Calculated properties

| formula | symmetry | system | theory | remark | result |
|---|---|---|---|---|---|
| WOCl4 adsorbed on bare anatase TiO2(101) | - | coverage 0.86 per nm², intact | HSE06-D3//r²SCAN+rVV10 | not checked against measurements; partly dissociated, with a bond stretched by over 18%; at best metastable, as a reacted form is lower in r2SCAN+rVV10 | ΔE_ads (negative means binding) -2.01 eV |
| Bi₉I₂ | P2₁/m | r2SCAN structure, axes b < a < c | r²SCAN + Boltzmann transport with a constant mean free path | this method missed its lab check; without dispersion, so weakly bound layers or chains may lie too far apart; the mean Hall coefficient's sign depends on the scattering that is assumed; so anisotropic that a polycrystal's value can lie far from the mean | directional mean of the ordinary Hall coefficient for ωcτ ≪ 1 at 295 K (RH < 0 for electrons) 8.57 ×10⁻¹⁰ m³/C |
| O-vacancy defect in a-In-Ga-Zn-O of metal composition In:Ga:Zn = 1:1:4 (atomic) | - | 156-atom sample no. 5 | HSE06 + transition-state theory with r²SCAN prefactors | a learned potential made the glass; not checked against measurements; corrected for the glass's own relaxation | log10 of the defect diffusion coefficient in cm²/s for charge state +2 at 100 °C -20.1; log10 of the defect diffusion coefficient in cm²/s for charge state +2 at 200 °C -16.1; log10 of the defect diffusion coefficient in cm²/s for charge state +2 at 300 °C -13.5; log10 of the defect diffusion coefficient in cm²/s for charge state +2 at 400 °C -11.7 |
| wurtzite Al0.75Sc0.25N with Ga on 8.33% of the cation sites | - | (0001) film at +1% biaxial strain, one quasi-random Al32Sc12Ga4N48 cell | PBEsol | the same calculation in r2SCAN+rVV10 missed its lab check | thickness-mode electromechanical coupling coefficient kt² 20.8 % |
| amorphous In-Ga-Zn oxide (In:Ga:Zn = 4:1:1) | - | O atom (neighbours Ga at 1.87 Å (which has 5 O), In at 2.10 Å (6 O), In at 2.10 Å (5 O); 2.39 Å from the defect) at an O vacancy (charge +2; the missing O was bonded to 3 In and 1 Zn; nearest metals In at 2.4 Å, In at 2.4 Å, In at 2.5 Å, Zn at 2.5 Å and Zn at 3.2 Å) | r²SCAN with a full core hole | such values missed their lab check; a learned potential made the glass | O K-edge NEXAFS onset shift referenced to the same atom without the defect -0.22 eV; O K-edge NEXAFS centroid shift referenced to the same atom without the defect 0.22 eV |
| P-substituted Σ5 (310)[001] STGB (Ru site) of CsCl-type RuAl | - | 1.18 solute atoms per nm² | PBEsol + Landauer transport | the same calculation in r2SCAN missed its lab check on pure metals' clean boundaries; may not be converged | change in specific resistance relative to the clean grain boundary -0.040 fΩ m²; area-normalized resistance 2.21 fΩ m²; mean probability of electron backscattering at the interface 74.3 %; Landauer conductance divided by cross-sectional area 0.3367 ×10¹⁵ S/m² |
| CuAl | C2/m | titanium on the aluminum site (Ti_Al), the 2d Al site, cell with β = 125° | PBEsol + defect scattering theory | not checked against measurements | direction-averaged residual resistivity per atomic percent in the dilute limit 26.3 μΩ cm per at.% |
| Mg and Ti co-doped wurtzite AlN (16.7% and 16.7% of cation sites, respectively) | - | (0001) film at +1% biaxial strain, one quasi-random Al32Mg8Ti8N48 cell | r²SCAN+rVV10 | the same calculation in HSE06 missed its lab check | computed VBM–CBM gap (counting any defect levels) 1.8 eV |
| boron substituted for silicon at the (112)[11̄0] symmetrical tilt grain boundary in C11b-structured MoSi₂ | - | one solute atom per 0.82 nm² | r2SCAN | not checked against measurements; the solute relaxes over 1 Å off that site | lowest segregation energy, referenced to a substitutional site in bulk MoSi₂ (negative values favour segregation) -1.34 eV |
| amorphous In-Ga oxide (In:Ga = 3:1) | - | In atom (bonded to 7 O at 2.03 to 2.64 Å), defect-free, quenched sample 2 | r2SCAN | such values missed their lab check, which had only other elements; a learned potential made the glass | ¹¹⁵In quadrupolar coupling constant C_Q -296 MHz; quadrupolar asymmetry parameter ηQ 0.58 |
| Si dangling bond (backed by two Si and one O) with added H near the interface of HfO2/SiO2 on Si(001) | - | 0.5 Å into the Si from interface 4, the lower (001) face of Si against SiO2 | HSE06 | one site in one model | net spin magnetic moment in charge state 0 0.00 μB |
| reaction [GaF(H₂O)₅]²⁺(aq) + F⁻(aq) ⇌ [GaF₂(H₂O)₄]⁺(aq) + H₂O | - | - | ωB97M-V/SMD//B3LYP-D4 with 12 explicit outer waters plus a DLPNO-CCSD(T) correction found without them | the same calculation in ωB97M-V/SMD missed its lab check; the method's mean absolute error on like measurements is 2.3 log units | log K for binding at 25 °C 3.6 |
| a bilayer of H-MoSTe (Te-Mo-S from the bottom) on WSe2 in AbA BcB stacking | - | sites lettered from the bottom, anions in capitals, strained to a common lattice | optB86b-vdW | not checked against measurements | energy of the valence band top measured from the vacuum level above -6.125 eV; energy of the conduction band bottom with the top-side vacuum level set to zero -5.187 eV |
| vanadium on Mo's site in free-standing monolayer MoS2 (2H) under 2% biaxial compression | - | - | r²SCAN+rVV10+SOC | such values missed their lab check | (+/0) thermodynamic transition level above the valence band edge -0.33 eV; (+/0) thermodynamic transition level below the conduction band edge 2.25 eV; (+1/0) charge transition level relative to the vacuum level -6.36 eV; (0/-) thermodynamic transition level above the valence band edge 0.50 eV; (0/-) thermodynamic transition level below the conduction band edge 1.43 eV; (0/-1) charge transition level relative to the vacuum level -5.53 eV |
| a-In–Ga–Zn–O with cation ratio In:Ga:Zn = 3:1:1 | - | O atom (bonded to 1 In, 1 Ga and 1 Zn; 3.30 Å from the defect) at an O vacancy (charge 0; the missing O was bonded to 2 In and 2 Zn; nearest metals In at 1.7 Å, Zn at 2.1 Å, In at 2.2 Å, Zn at 2.6 Å and Ga at 3.2 Å) | r2SCAN | such values missed their lab check; a learned potential made the glass | oxygen-17 quadrupolar coupling C_Q 4.61 MHz; quadrupolar asymmetry parameter ηQ 0.75 |
| low-density amorphous structure of InGaZnO₄ at 4.75 grams per cubic centimetre | - | Ga atom (neighbours O at 1.84, 1.86 and 1.88 Å; H at 1.58 Å; nearest metal Ga at 3.22 Å; 1.58 Å from the defect) at an O vacancy holding one H (charge -1; as H on metal; the missing O was bonded to 2 In and 1 Ga; nearest metals Ga at 1.6 Å, In at 2.3 Å, Ga at 3.3 Å, In at 3.6 Å and In at 3.7 Å) | r²SCAN ΔSCF | not checked against measurements; a learned potential made the glass; metals trap two of the electrons, and in HSE06 such forms are almost never as stable as charge +1; without the cell's charged background, about 0.2 eV higher per unit of positive charge | Ga 2p binding energy relative to the average for gallium in the defect-free film -0.09 eV |
| cerium-doped Hf₀.₅Zr₀.₅O₂ in the polar Pca2_1 phase, Ce on 6.25% of cation sites | - | (001) film at +2% biaxial strain, one quasi-random Hf15Zr15Ce2O64 cell, single domain, axis 1 the long one and 3 along the polarization as counted from fluorite | PBEsol | not checked against measurements | C11 249 GPa; C22 352 GPa; C33 335 GPa; C23 110 GPa; C13 77 GPa; C12 82 GPa |
| α-cristobalite SiO2(101) with 4.9 single silanols per nm² | - | band of the symmetric C-H stretch of CH3 bonded to C (one mode per cell) at the reacting site after the step O-H* + Ru(EtCp)(dmpd) → O-Ru(EtCp)* + Hdmpd (dmpd = 2,4-dimethylpentadienyl), 1.6 nm² cell | r²SCAN+rVV10 | such values missed their lab check in r2SCAN+rVV10; the product may have lower forms | harmonic normal-mode frequency 3021 cm-1; ν_anh (Morse estimate) 2892 cm-1; harmonic wavenumber ν̃ of the deuterated analogue (D instead of H) 2170 cm-1 |
| gaseous SnCl4(OMe2)⁻ | - | doublet, in loosely held pieces, anion of: tetrachloro(dimethyl ether)tin | ωB97X-D3(BJ) | - | Hirshfeld atomic charge of Sn 0.36 e; minimum Hirshfeld charge on a single Cl atom -0.35 e; most positive Hirshfeld charge on a single Cl atom -0.29 e; unpaired spin population on tin from Hirshfeld analysis 0.41; lowest spin population on an individual chlorine atom from Hirshfeld analysis 0.06; highest chlorine atomic spin population (Hirshfeld) 0.21 |
| protonolysis reaction MoO₂Cl₂(g) + CH₃OH(g) → MoO₂(CH₃O)Cl(g) + HCl(g) | - | - | PBE0-D3(BJ)//ωB97X-D3(BJ) | the same calculation in ωB97M-V missed its lab check on activation energies | enthalpy barrier at 298 K with respect to the free reactants on the singlet potential energy surface 23.4 kJ mol⁻¹ |
| aqueous reaction CH3COOH + Si(OH)3(OB(OH)2) → B(OH)2(OC(O)(CH3)) + Si(OH)4 | - | undissociated molecules at 1 mol/L in pure water, no explicit solvent | r²SCAN-D4/SMD//B3LYP-D4 | checked against only a few measurements | change in Gibbs energy on reaction at 25 °C 19.2 kJ mol⁻¹ |
| silicon-rich amorphous SiN:H containing 13 at.% hydrogen (modeled as Si₅₂N₅₆H₁₆) | - | reaction Si-N + H2O → Si-OH + H-N of one molecule with one Si-N bond, lowest found in a search over such bonds | rev-vdW-DF2 on r²SCAN+rVV10 geometries | the same calculation in r2SCAN+rVV10 missed its lab check on reaction energies; the glass is a bond-switching model; includes a lasting rearrangement of the glass | net reaction energy E_rxn (reference: molecule in vacuum and empty glass matrix, negative values favorable) -1.08 eV |
| a-In–Ga–Zn–O with cation ratio In:Ga:Zn = 5:1:3 | - | In atom (bonded to 5 O; to 4 O without the defect; 2.91 Å from the defect) at interstitial H (charge +1; as a hydroxyl; nearest metals Zn at 2.6 Å, In at 2.8 Å, Zn at 2.8 Å, In at 2.9 Å and Ga at 3.0 Å) | r2SCAN | not checked against measurements; a learned potential made the glass; includes a lasting rearrangement of the glass; without the cell's charged background, about 0.2 eV higher per unit of positive charge; with the core hole its sign may differ | In 1s binding energy shift in the initial-state approximation, relative to the In mean in the pristine film 0.31 eV; initial-state In 1s core-level shift (CLS) from the same atom's binding energy in the pristine structure 0.00 eV |
| gaseous BI | - | name: boron monoiodide | binary-encounter-Bethe (BEB) theory on Hartree-Fock orbitals with an ωB97M-V threshold | not checked against measurements | total ionization cross section at an incident electron energy of 70 eV 7.19 Å²; total ionization cross section at an incident electron energy of 100 eV 6.57 Å²; total ionization cross section at an incident electron energy of 200 eV 4.76 Å²; total ionization cross section at an incident electron energy of 500 eV 2.61 Å²; total ionization cross section at an incident electron energy of 1000 eV 1.54 Å² |
| C_Hf at the 180° domain wall on (010) in polar orthorhombic Hf₀.₅Zr₀.₅O₂ (space group Pca2_1) | - | with the tetragonal pattern reversed and the polar layers in register, which is locally Pbca, cations ordered in planes that alternate along c, charge 0, defect at (0, 0, 0) of the non-polar parent's cell, one defect per 53 Å² of wall | HSE06 on r²SCAN+rVV10 geometries | not checked against measurements; the two domains differ here, though by symmetry they shouldn't | binding energy of the defect to the domain wall, positive for attraction -0.003 eV; magnitude of the energy change of the defect from one domain to the other 0.408 eV |
| wurtzite GaN alloyed with Y at 33.3% of the cation sites | - | (0001) film at +1% biaxial strain, one quasi-random Ga32Y16N48 cell | PBEsol | the same calculation in r2SCAN+rVV10 missed its lab check | high-frequency dielectric constant perpendicular to the c axis 6.62; ε∞ (E ∥ c) 6.68 |
| a-GaZnO (Ga:Zn = 1:2) | - | metal with a share of the trapped electrons at an O vacancy (charge 0) | r²SCAN ΔSCF | not checked against measurements; a learned potential made the glass | Zn 2p BE shift vs. the defect-free film's Zn mean (average of 4 Zn sites) -0.04 eV; Zn 2p CLS (min. of 4 Zn sites, site BE minus average Zn BE in the defect-free film) -0.34 eV; ΔBE(Zn 2p) relative to the Zn mean in the defect-free film (max of 4 Zn sites) 0.37 eV; intersite spread in the chemical shift of the Zn 2p photoelectron binding energy (1σ, restricted to the 4 sites where that atom is Zn) 0.32 eV |
| non-crystalline HfO₂ with 6.7 surface OH groups per square nanometer | - | reaction OH* + PhPO3H2 → C6H6O3P* + H2O (PhPO3H2 = phenylphosphonic acid), 1.19 nm² cell, gas at 10 Pa | transition-state theory on optB88-vdW//r²SCAN+rVV10 | r2SCAN+rVV10 missed its lab check on sticking probabilities; no saddle was found; one patch of a glass that a learned potential made; other bonds change too; with estimated vibrations | log10 of the site-normalised net rate (s⁻¹) at 150 °C, parallel reactions not considered 4.3; log10 of the site-normalised net rate (s⁻¹) at 250 °C, parallel reactions not considered 3.4; log10 of the site-normalised net rate (s⁻¹) at 350 °C, parallel reactions not considered 2.3; log10 of the site-normalised net rate (s⁻¹) at 450 °C, parallel reactions not considered 2.2 |
| wurtzite AlN with Be on 18.8% of the cation sites and compensating vacancies on 6.25% of the N sites | - | stress-free, one quasi-random Al39Be9N45 cell | r²SCAN+rVV10 | - | effective coordination number of Al 3.9; average bond length of Al 1.878 angstrom; effective coordination number of Be 3.1; average bond length of Be 1.709 angstrom; effective coordination number of N 3.8; average bond length of N 1.841 angstrom |
| gallium phosphide | - | vacancy on the phosphorus sublattice (V_P), charge +2, spin 1/2, about C3v symmetry, nucleus: Ga with 3 P at 2.31 Å, 4.32 Å from the atom with the most spin | r²SCAN on HSE06 geometries | this charge is never the stable one; the isotropic part lacks core polarization; in a test radical the isotropic part was over 25% off the all-electron value | Fermi contact term for ⁶⁹Ga 35.1 MHz; b(⁶⁹Ga) (axial hf term, A∥ = a + 2b) 23.6 MHz |
| bond cleavage in H₂O* yielding OH* and H* on the (0001) facet of Ru after preadsorption of 1.9 C5H4Et per nm² | - | 1.59 nm² cell | harmonic transition-state theory on RPBE//rev-vdW-DF2 | the reactant is unbound in this method, so this means little | log10 of the forward rate constant in s⁻¹ at 200 °C 6.7; log10 of the forward rate constant in s⁻¹ at 300 °C 7.7; log10 of the forward rate constant in s⁻¹ at 400 °C 8.5 |
| water attack facilitated by H₂SO₄(aq) on the SiN_x model cluster Si(NH₂)₂(OH)-NHSiH₃ with rupture of the Si–N bond | - | 3 further explicit waters, etchant at 1 mol/L, its parts already together, associative path | ωB97M-V/SMD//B3LYP-D4 | this method missed its lab check; probably overstates the barrier, as another protonated group would leave first; ωB97M-V's Si-N barriers are far below those from measured etch rates | ΔG‡ at 25 °C (maximum rise in G from the reactants or any prior minimum) 42.1 kJ mol⁻¹; log10 of the per-bond transition state theory rate in s⁻¹ at 25 °C with 1 M preformed etchant complex 5.4 |